First-principles data

Within DFT-r2SCAN, NiRh<sub>2</sub>Zn<sub>3</sub> (P4/mmm) is found to have a crystal density of 10.01 g/cm³, an energy relative to competing phases of 6 meV atom⁻¹, a cohesive energy of the solid of 3.71 eV per atom and a total DOS at the Fermi energy of 0.42 per eV per atom.